- m-HfO2, Ti_{i} center, charge state -1, total spin 1/2, approximate point group C1: r2SCAN on HSE06 geometries spin population summed over all Hf atoms 0.31 electrons, spin population summed over all O atoms 0.21 electrons, spin population summed over all Ti atoms 0.48 electrons